amorphous Si2N2O with 1.7 NH2, 3.4 OH and 3.4 NH per nm², reaction O-H* + Hf(NMe2)4 → O-Hf(NMe2)3* + HNMe2 (with further changes of bonds; Hf(NMe2)4 = tetrakis(dimethylamido)hafnium), 1.18 nm² cell by HSE06-D3(BJ)//r²SCAN+rVV10 (remark: not checked against measurements; its edge-sharing tetrahedra may be unusually reactive; one patch of a glass that a learned potential made; the slab has a lower form) => net reaction energy with reactants and products at infinite separation and the surface annealed -1.96 eV
a 6-atom Ta cluster on bare θ-TaN(0001), ending in Ta, unreacted with the surface by RPBE (remark: the same calculation in r2SCAN+rVV10 missed its lab check; a larger cell may hold a lower, longer shape) => energy of the heaped or upright form less the flat-lying form -0.39 eV
O interstitial in amorphous In-Ga-Zn-O (In:Ga:Zn = 1:4:1), at a site where it rests at charge 0 as a peroxide ion, with O bonded to Ga at 1.85 Å, and O bonded to Ga at 1.87 Å, Ga at 2.26 Å, Fermi level at the conduction band minimum, against ½O2 by DD-PBE0 (remark: a learned potential made the glass; not checked against measurements, and a related check on crystals missed; a single hole may be bound too weakly; one site in one model; includes a lasting rearrangement of the glass; a lower form of another sort isn't counted) => formation energy in charge state -1 -0.30 eV
periclase (MgO), H_i–Al_Mg pair, charge 0, atom: Al with 6 O at 1.79 to 2.02 Å, part of the defect by HSE06 ΔSCF on r²SCAN geometries (remark: such values missed their lab check, which had only other elements) => Al 2p core-level shift with respect to Al_Mg in the +1 charge state -0.76 eV
dissociative attachment process e + PHCl → Cl + PH⁻ in the gas phase by B2GP-PLYP-D3(BJ)//ωB97X-D3(BJ) (remark: not checked against measurements) => thermochemical threshold at 0 K 2.34 eV
gas-phase reaction Se(NiPr2)2 → SeH(NiPr2) + iPrN=CMe2 by ωB97M(2)//PBE0-D3(BJ) (remark: not checked against measurements) => single-step enthalpy barrier at 298 K 167.7 kJ mol⁻¹
amorphous Ga-Zn-O with Ga:Zn = 1:5, O atom (neighbours Zn at 1.86 Å (which has 4 O), Zn at 1.90 Å (4 O), Zn at 1.93 Å (4 O); 2.78 Å from the defect) at an O vacancy holding one H (charge -1; as H on metal; the missing O was bonded to 4 Zn; nearest metals Zn at 1.8 Å, Zn at 1.8 Å, Zn at 2.2 Å, Zn at 2.7 Å and Zn at 3.3 Å) by HSE06 ΔSCF on r²SCAN geometries (remark: not checked against measurements; a learned potential made the glass; metals trap two of the electrons, and in HSE06 such forms are almost never as stable as charge +1; without the cell's charged background, about 0.2 eV higher per unit of positive charge) => O 1s binding energy relative to the average for oxygen in the defect-free film -0.64 eV
InGaZnO4 in a low-density amorphous state at 4.75 g/cm³, O atom (bonded to 2 In and 2 Zn; 3.17 Å from the defect) at an O vacancy (charge +2; the missing O was bonded to 2 In, 1 Ga and 1 Zn; nearest metals Ga at 2.1 Å, In at 2.2 Å, In at 2.7 Å, Zn at 2.9 Å and Ga at 3.1 Å) by HSE06 on r²SCAN geometries (remark: such values missed their lab check; a learned potential made the glass; includes a lasting rearrangement of the glass) => electric quadrupole coupling constant C_Q of the O-17 nucleus -2.28 MHz
reaction Ti(N(CH3)2)Cp(NH)* → Ti(N(CH3)2)CpN* + H* on N/Ti-terminated TiN(100) by optB88-vdW//rev-vdW-DF2 (remark: this method puts whole depositions too far uphill) => energy of reaction with all species adsorbed separately 0.86 eV
Hf0.5Zr0.5O2:Mg (Pca2₁, 3.12% cation-site substitution, 1.56% of O sites vacant for charge balance), (111)-oriented film at +1% epitaxial strain, biaxial, one Zr16Hf15MgO63 special quasirandom structure, uniform switching in which polar layers become spacers and vice versa by r²SCAN+rVV10 (remark: not checked against measurements) => energy of the polarization-reversed state with respect to the starting state, for a fixed dopant arrangement 14.9 meV per formula unit, P_sp (half the switching charge along c) 48.2 μC cm⁻², spontaneous polarization P_s perpendicular to the film plane 27.8 μC cm⁻²
the gas-phase dissociative electron attachment e⁻ + SiF(NMe2) → SiF + NMe2⁻ by PBE0-D3(BJ)//ωB97X-D3(BJ) (remark: not checked against measurements) => thermochemical threshold at 0 K 3.63 eV
Al [Fm-3m, no. 225], exchange of a solute Cu atom with a neighboring Al vacancy, jump distance 2.83 Å, fractional displacement (0, 0.5, 0.5) by r²SCAN + a wind-force scattering model (remark: this method missed its lab check) => electron-wind parameter K = ρZ_wind for I ∥ jump vector, counted negative when the wind drives the atom along the electron flow -91 uOhm cm
amorphous In-Zn-O with In:Zn = 2:1, Zn atom (bonded to 4 O; 3.71 Å from the defect) at interstitial H (charge -1; as a hydroxyl; nearest metals Zn at 2.3 Å, Zn at 2.5 Å, In at 2.7 Å, In at 2.9 Å and In at 2.9 Å) by DFT-r2SCAN (remark: not checked against measurements; a learned potential made the glass; it may ionize in a larger cell; metals trap two of the electrons, and in HSE06 such forms are almost never as stable as charge +1; includes a lasting rearrangement of the glass; without the cell's charged background, about 0.2 eV higher per unit of positive charge; with the core hole its sign may differ) => initial-state ΔBE(Zn 1s) vs. the Zn mean in the defect-free film 0.14 eV, initial-state Zn 1s core-level binding energy shift relative to the same atom in the defect-free structure 0.04 eV
quartz (SiO2) [P3_221, no. 154], H_i–As_Si pair, charge +1, spin 1/2, about C1 symmetry, nucleus: O with 1 Si at 1.66 Å and 1 As at 1.71 Å, 1.71 Å from the atom with the most spin by DFT-HSE06 (remark: this charge is never the stable one) => p contribution to the site's PAW-sphere spin magnetisation 0.092 electrons
W [Im-3m, no. 229], S_W by r²SCAN + defect scattering theory (remark: spin-orbit coupling would change it) => dρ_0/dc (c → 0) 10.6 μΩ cm per at.%
a-InGaZnO (In:Ga:Zn = 1:3:6), In atom (with a share of the trapped electrons; neighbours O at 2.11, 2.24, 2.30 and 2.32 Å; nearest metal Zn at 2.89 Å; 1.76 Å from the defect) at an O vacancy (charge 0; the missing O was bonded to 1 In, 1 Ga and 1 Zn; nearest metals Ga at 1.7 Å, In at 1.8 Å, Zn at 2.5 Å, Zn at 3.3 Å and Zn at 3.5 Å) by LAK ΔSCF on r²SCAN geometries (remark: not checked against measurements; a learned potential made the glass) => In 3d binding energy relative to the average for indium in the defect-free film -0.20 eV